ordered Ga0.25In0.75N in Pmn2_1 by HSE06 -> calculated smallest direct gap 1.169 eV
PtMg2O4 in Imma by HSE12 -> calculated band gap 3.44 eV
Rb2Cs2OIBr in I4mm by r2SCAN+D3(BJ)-ATM -> electron effective mass 0.38 electron masses
AuMgCa2 in Cmmm by MS0 -> density of states within about 0.4 eV of the Fermi level 0.682 states/eV per atom
ordered CaZn2Al1.5Ga0.5 in C222 by LDA -> density of states within about 0.4 eV of the Fermi level 0.339 states/eV per atom, energy of mixing from CaZn2Al2 and CaZn2Ga2 in the I4/mmm structure -2.084 meV/atom
PtSi in C2/m by r2SCAN -> transverse speed of sound in a polycrystal 1.728 km/s, elastic Debye temperature 230.5 K
SnSc3O in Pm-3m by HSE06 -> calculated band gap 0.00 eV
Ga2CuLaAg in I-4m2 by HSE06 -> calculated band gap 0.00 eV